| Crystal | Symmetry | Functional | Remark | Energy of formation [eV/atom] | expt. |
|---|---|---|---|---|---|
| Mg$_3$ZrTi$_2$N$_6$ | C2/m | DFT-HSE06 | - | -1.44 | - |
| Sr$_2$PtSe | R$\bar{3}$m | PET-MAD-S 1.6+D3(BJ) (machine-learned potential) | - | -1.49 | - |
| YAlIn2F8 | P-1 | SCAN+rVV10 | doubtful: it includes the strain energy of another functional's geometry | -3.40 | - |
| InTe | Fmm2 | r2SCAN+D4 | doubtful: it includes the strain energy of another functional's geometry | -0.46 | InTe (I4/mcm): formation enthalpy -17.2 kcal/mol (298 K) |
| VRu3 | Pm-3m | OFR2 | - | -0.08 | - |
| InB3Sb2As2 | Cm | DFT-PBEsol | - | 0.38 | - |
| CdPtSn | F$\bar{4}$3m | DFT-r2SCAN | - | -0.45 | - |
| VPt | Pm$\bar{3}$m | DFT-r2SCAN | - | -0.40 | - |
| ZrNbGe$_2$Sb$_2$ | P4mm | DFT-PBEsol | - | -0.55 | - |
| Ca$_4$ScGa$_5$O$_{13}$ | I$\bar{4}$ | DFT-r2SCAN | - | -2.64 | - |
| Sr$_2$TlInBr$_5$Cl | P1 | DFT-r2SCAN | - | -1.92 | - |
| Hf3C2 | P-3m1 | DFT (LDA) | - | -0.86 | - |
| Ti$_3$Mo$_3$Ge$_2$Si | P$\bar{6}$2m | MACE-MPA-0 (machine-learned potential) | - | -0.59 | - |
| Ag2FePbS4 | Fmm2 | vdW-DF-C09 | doubtful: it includes the strain energy of another functional's geometry | -0.29 | - |
| Pb$_5$SSe$_2$Te$_2$ | R3m | PET-MAD-S 1.6 (machine-learned potential) | - | -0.61 | - |
| Cd$_3$ZnSTe$_3$ | Amm2 | PET-OMat-S (machine-learned potential) | - | -0.45 | - |
| Hf4GeC2S | P-6m2 | DFT-r2SCAN | - | -1.21 | - |
| W$_3$MoAl$_2$C$_2$ | P3m1 | r2SCAN+SOC | - | -0.03 | - |
| ordered Ga$_{0.625}$In$_{0.375}$P | P3m1 | DFT-PBEsol | doubtful: two programs disagree under PBEsol | -0.29 | - |
| MgInCu4 | F-43m | MS-B86bl | - | -0.14 | - |
| Ag2CuSbTe4 | I-42m | r2SCAN+SOC | doubtful: it includes the strain energy of another functional's geometry | -0.05 | - |
| Ni$_4$BP | P4/mmm | DFT-r2SCAN | - | -0.37 | - |
| Nb5MoSn2 | P-4m2 | DFT-HSE06 | doubtful: it includes the strain energy of another functional's geometry | -0.25 | - |
| La2Ni2Sn | Immm | optB88-vdW | doubtful: it includes the strain energy of another functional's geometry | -0.59 | - |
| Mg$_2$AuIn | Cmmm | vdW-DF3-opt1 | - | -0.32 | - |
| NaZnCl$_3$ | Cmc2$_1$ | rVV10 | - | -1.59 | - |
| MgCdZn$_2$O$_4$ | Pmm2 | DFT-r2SCAN | - | -1.80 | - |
| TaRuRhNi | Pmmm | MACE-MPA-0 (machine-learned potential) | - | -0.39 | - |
| K$_2$ThAu$_2$Te$_4$ | C2/m | MS0 | - | -0.95 | - |
| BaCaSbF | P4/nmm | BEEF-vdW | - | -2.14 | - |
| V$_7$Re | I4/mmm | PET-OMat-S (machine-learned potential) | - | -0.14 | - |
| Pd$_5$AuIn$_2$ | I4/mmm | r2SCAN+SOC | - | -0.48 | - |